Calculated properties

At the rev-vdW-DF2 level, SiH₄* on hfac-precovered Ir(211) (1.6 hfac/nm²) (1.82 nm² cell, hfac: hexafluoroacetylacetonate) (remark: it may split as it lands) shows a Si–H bond length in the adsorbate of 1.49 Å.
At the rev-vdW-DF2 level, SiH₃Cl on Si-terminated TaSi₂(10-12) with 11.8 preadsorbed Si atoms per nm² (slab cell with a surface area of 1.53 nm²) shows a Si–H bond length in the adsorbate of 1.49 Å and a Si–Cl bond length in the adsorbate of 2.08 Å.